Simulation summary

We ran r²SCAN on PPtTm (P-6m2, No. 187) and found that its unscreened plasma energy of the conduction electrons is 4.47 eV, its lowest principal unscreened plasma frequency is 4.40 eV, its position of the lowest plasmon resonance is 16.56 eV, its solar-weighted absorptance of an optically thick sample is 53 %, its visible light transmittance of a 10 nm film is 35 % and its spectral extent of optical hyperbolicity is 0.00 eV. When MgSbZr (P4/nmm, No. 129) is calculated with r²SCAN, the unscreened plasma energy of the conduction electrons is 2.99 eV, the lowest principal unscreened plasma frequency is 0.72 eV, the position of the lowest plasmon resonance is 15.63 eV, the solar-weighted absorptance of an optically thick sample is 57 %, the visible light transmittance of a 10 nm film is 24 % and the spectral extent of optical hyperbolicity is 0.41 eV. We ran r²SCAN on Ba7Na3Pd2 (Cmmm, No. 65) and found that its unscreened plasma energy of the conduction electrons is 2.17 eV, its lowest principal unscreened plasma frequency is 1.87 eV, its position of the lowest plasmon resonance is 6.28 eV, its −ε1/ε2 at 633 nm is 1.1, its solar-weighted absorptance of an optically thick sample is 43 % and its visible light transmittance of a 10 nm film is 64 %. We ran r²SCAN on Nb2Ru3V (P4/mmm, No. 123) and found that its unscreened plasma energy of the conduction electrons is 4.82 eV, its lowest principal unscreened plasma frequency is 3.45 eV, its position of the lowest plasmon resonance is 10.49 eV, its solar-weighted absorptance of an optically thick sample is 35 %, its visible light transmittance of a 10 nm film is 11 % and its spectral extent of optical hyperbolicity is 0.00 eV. When Sc2InSn (P4/mmm) is calculated with r²SCAN, the unscreened plasma energy of the conduction electrons is 4.40 eV, the lowest principal unscreened plasma frequency is 3.78 eV, the position of the lowest plasmon resonance is 13.64 eV, the solar-weighted absorptance of an optically thick sample is 46 %, the visible light transmittance of a 10 nm film is 25 % and the spectral extent of optical hyperbolicity is 0.00 eV. When Ni4P2Y (R-3m, No. 166) is calculated with r²SCAN, the unscreened plasma energy of the conduction electrons is 4.55 eV, the lowest principal unscreened plasma frequency is 2.55 eV, the position of the lowest plasmon resonance is 18.68 eV, the −ε1/ε2 at 633 nm is 0.18, the solar-weighted absorptance of an optically thick sample is 42 % and the visible light transmittance of a 10 nm film is 37 %. When C3LaW2Y (Cm, No. 8) is calculated with r²SCAN, the unscreened plasma energy of the conduction electrons is 2.92 eV, the lowest principal unscreened plasma frequency is 2.23 eV, the position of the lowest plasmon resonance is 16.29 eV, the −ε1/ε2 at 633 nm is 0.10, the solar-weighted absorptance of an optically thick sample is 49 % and the visible light transmittance of a 10 nm film is 38 %. We ran r²SCAN on Y5Zn4In (P4/mmm) and found that its unscreened plasma energy of the conduction electrons is 3.52 eV, its lowest principal unscreened plasma frequency is 2.59 eV, its position of the lowest plasmon resonance is 12.64 eV, its solar-weighted absorptance of an optically thick sample is 46 %, its visible light transmittance of a 10 nm film is 24 % and its spectral extent of optical hyperbolicity is 0.00 eV. When CuAu2Zn6 (Immm) is calculated with r²SCAN, the unscreened plasma energy of the conduction electrons is 7.71 eV, the lowest principal unscreened plasma frequency is 6.96 eV, the position of the lowest plasmon resonance is 10.70 eV, the −ε1/ε2 at 633 nm is 1.7, the solar-weighted absorptance of an optically thick sample is 19 % and the visible light transmittance of a 10 nm film is 30 %. When V4Mn5Fe (P4/mmm) is calculated with r²SCAN, the unscreened plasma energy of the conduction electrons is 3.39 eV, the lowest principal unscreened plasma frequency is 2.53 eV, the position of the lowest plasmon resonance is 15.90 eV, the solar-weighted absorptance of an optically thick sample is 45 %, the visible light transmittance of a 10 nm film is 24 % and the spectral extent of optical hyperbolicity is 0.00 eV. When In5Mg8Sn (I-4, No. 82) is calculated with r²SCAN, the unscreened plasma energy of the conduction electrons is 4.60 eV, the lowest principal unscreened plasma frequency is 4.44 eV, the position of the lowest plasmon resonance is 11.54 eV, the −ε1/ε2 at 633 nm is 1.4, the solar-weighted absorptance of an optically thick sample is 18 % and the visible light transmittance of a 10 nm film is 16 %. We ran r²SCAN on IrNi4Ta (F-43m, No. 216) and found that its unscreened plasma energy of the conduction electrons is 3.36 eV, its position of the lowest plasmon resonance is 17.74 eV, its −ε1/ε2 at 633 nm is 0.08, its solar-weighted absorptance of an optically thick sample is 37 %, its visible light transmittance of a 10 nm film is 16 % and its mean imaginary part of the interband dielectric function from 800 to 2500 nm is 62. When IrCuZnGa (F-43m) is calculated with r²SCAN, the unscreened plasma energy of the conduction electrons is 7.57 eV, the position of the lowest plasmon resonance is 14.64 eV, the −ε1/ε2 at 633 nm is 0.85, the solar-weighted absorptance of an optically thick sample is 30 %, the visible light transmittance of a 10 nm film is 42 % and the mean imaginary part of the interband dielectric function from 800 to 2500 nm is 25. We ran r²SCAN on Sc4NiRh2Zn (R-3m) and found that its unscreened plasma energy of the conduction electrons is 4.94 eV, its lowest principal unscreened plasma frequency is 4.81 eV, its position of the lowest plasmon resonance is 13.25 eV, its −ε1/ε2 at 633 nm is 0.33, its solar-weighted absorptance of an optically thick sample is 40 % and its visible light transmittance of a 10 nm film is 49 %. We ran r²SCAN on As4NiPd2 (C2/m, No. 12) and found that its unscreened plasma energy of the conduction electrons is 4.98 eV, its lowest principal unscreened plasma frequency is 4.25 eV, its position of the lowest plasmon resonance is 19.04 eV, its −ε1/ε2 at 633 nm is 0.31, its solar-weighted absorptance of an optically thick sample is 35 % and its visible light transmittance of a 10 nm film is 19 %. We ran r²SCAN on Sr2CuZn6Al (R-3m) and found that its unscreened plasma energy of the conduction electrons is 3.54 eV, its lowest principal unscreened plasma frequency is 3.34 eV, its position of the lowest plasmon resonance is 11.17 eV, its −ε1/ε2 at 633 nm is 0.37, its solar-weighted absorptance of an optically thick sample is 35 % and its visible light transmittance of a 10 nm film is 21 %. When CLaMo2Si2Y (Cm, No. 8) is calculated with r²SCAN, the unscreened plasma energy of the conduction electrons is 1.90 eV, the lowest principal unscreened plasma frequency is 1.55 eV, the position of the lowest plasmon resonance is 15.93 eV, the solar-weighted absorptance of an optically thick sample is 48 %, the visible light transmittance of a 10 nm film is 23 % and the spectral extent of optical hyperbolicity is 0.00 eV. We ran r²SCAN on IrNb14Ta (Cmmm, No. 65) and found that its unscreened plasma energy of the conduction electrons is 6.04 eV, its lowest principal unscreened plasma frequency is 5.20 eV, its position of the lowest plasmon resonance is 11.19 eV, its −ε1/ε2 at 633 nm is 0.31, its solar-weighted absorptance of an optically thick sample is 31 % and its visible light transmittance of a 10 nm film is 19 %. We ran r²SCAN on Mg5In3 (Fmmm) and found that its unscreened plasma energy of the conduction electrons is 7.51 eV, its lowest principal unscreened plasma frequency is 6.91 eV, its position of the lowest plasmon resonance is 11.61 eV, its −ε1/ε2 at 633 nm is 1.4, its solar-weighted absorptance of an optically thick sample is 16 % and its visible light transmittance of a 10 nm film is 14 %. We ran r²SCAN on CaMg2Pd9 (P4/mmm, No. 123) and found that its unscreened plasma energy of the conduction electrons is 4.81 eV, its lowest principal unscreened plasma frequency is 4.34 eV, its position of the lowest plasmon resonance is 8.04 eV, its −ε1/ε2 at 633 nm is 0.20, its solar-weighted absorptance of an optically thick sample is 36 % and its visible light transmittance of a 10 nm film is 27 %. We ran r²SCAN on PtRuVW (Pmmm, No. 47) and found that its unscreened plasma energy of the conduction electrons is 6.67 eV, its lowest principal unscreened plasma frequency is 6.49 eV, its position of the lowest plasmon resonance is 13.33 eV, its −ε1/ε2 at 633 nm is 0.03, its solar-weighted absorptance of an optically thick sample is 35 % and its visible light transmittance of a 10 nm film is 12 %. When Ba3Zn11 (Immm, No. 71) is calculated with r²SCAN, the unscreened plasma energy of the conduction electrons is 3.52 eV, the lowest principal unscreened plasma frequency is 2.57 eV, the position of the lowest plasmon resonance is 10.20 eV, the −ε1/ε2 at 633 nm is 0.39, the solar-weighted absorptance of an optically thick sample is 35 % and the visible light transmittance of a 10 nm film is 24 %. We ran r2SCAN+rVV10 on InSn3Te4 (P4/mmm, No. 123) and found that its unscreened plasma energy of the conduction electrons is 2.65 eV, its lowest principal unscreened plasma frequency is 1.95 eV, its position of the lowest plasmon resonance is 14.54 eV, its threshold photon energy ħω_ib for interband absorption is 0.39 eV, its −ε1/ε2 at 633 nm is 0.22 and its solar-weighted absorptance of an optically thick sample is 34 %. When GaLa2Rh2 (C2/c, No. 15) is calculated with r²SCAN, the unscreened plasma energy of the conduction electrons is 2.40 eV, the lowest principal unscreened plasma frequency is 2.25 eV, the position of the lowest plasmon resonance is 11.48 eV, the solar-weighted absorptance of an optically thick sample is 44 %, the visible light transmittance of a 10 nm film is 24 % and the spectral extent of optical hyperbolicity is 0.00 eV. We ran r²SCAN on Al2Ni4Zr (P2_1/m, No. 11) and found that its unscreened plasma energy of the conduction electrons is 3.32 eV, its lowest principal unscreened plasma frequency is 2.53 eV, its position of the lowest plasmon resonance is 16.60 eV, its −ε1/ε2 at 633 nm is 0.04, its solar-weighted absorptance of an optically thick sample is 43 % and its visible light transmittance of a 10 nm film is 26 %. When Au6InPd (Amm2, No. 38) is calculated with r²SCAN, the unscreened plasma energy of the conduction electrons is 6.79 eV, the lowest principal unscreened plasma frequency is 5.93 eV, the −ε1/ε2 at 633 nm is 1.1, the solar-weighted absorptance of an optically thick sample is 27 %, the visible light transmittance of a 10 nm film is 35 % and the spectral extent of optical hyperbolicity is 0.00 eV. When Ca2Ni3Cu (R-3m) is calculated with r²SCAN, the unscreened plasma energy of the conduction electrons is 3.60 eV, the lowest principal unscreened plasma frequency is 3.49 eV, the position of the lowest plasmon resonance is 9.10 eV, the −ε1/ε2 at 633 nm is 0.51, the solar-weighted absorptance of an optically thick sample is 38 % and the visible light transmittance of a 10 nm film is 31 %. When IrPd2Se2 (Ibam, No. 72) is calculated with r²SCAN, the unscreened plasma energy of the conduction electrons is 3.22 eV, the position of the lowest plasmon resonance is 20.00 eV, the solar-weighted absorptance of an optically thick sample is 46 %, the visible light transmittance of a 10 nm film is 23 %, the spectral extent of optical hyperbolicity is 0.00 eV and the mean imaginary part of the interband dielectric function from 800 to 2500 nm is 28. We ran r²SCAN on BiZr2 (C2/m, No. 12) and found that its unscreened plasma energy of the conduction electrons is 2.55 eV, its lowest principal unscreened plasma frequency is 2.09 eV, its position of the lowest plasmon resonance is 16.29 eV, its solar-weighted absorptance of an optically thick sample is 47 %, its visible light transmittance of a 10 nm film is 20 % and its spectral extent of optical hyperbolicity is 0.00 eV. When MoTaV2 (P4/mmm, No. 123) is calculated with r²SCAN, the unscreened plasma energy of the conduction electrons is 6.03 eV, the lowest principal unscreened plasma frequency is 5.06 eV, the position of the lowest plasmon resonance is 11.08 eV, the solar-weighted absorptance of an optically thick sample is 35 %, the visible light transmittance of a 10 nm film is 16 % and the spectral extent of optical hyperbolicity is 0.00 eV. We ran r²SCAN on BaCu5Ga7 (Imm2, No. 44) and found that its unscreened plasma energy of the conduction electrons is 5.04 eV, its lowest principal unscreened plasma frequency is 4.89 eV, its position of the lowest plasmon resonance is 13.14 eV, its −ε1/ε2 at 633 nm is 0.47, its solar-weighted absorptance of an optically thick sample is 30 % and its visible light transmittance of a 10 nm film is 15 %. When Ru3Sc2Zr (P4/mmm, No. 123) is calculated with r²SCAN, the unscreened plasma energy of the conduction electrons is 6.38 eV, the lowest principal unscreened plasma frequency is 6.32 eV, the position of the lowest plasmon resonance is 11.52 eV, the solar-weighted absorptance of an optically thick sample is 44 %, the visible light transmittance of a 10 nm film is 27 % and the spectral extent of optical hyperbolicity is 0.00 eV.